Within RPA@r²SCAN, SrCaIrRh3 [R3m] is found to have an enthalpy of mixing ΔH_mix from the R3̄m end members Ca₂IrRh₃ and Sr₂IrRh₃ of 11.41 meV atom⁻¹.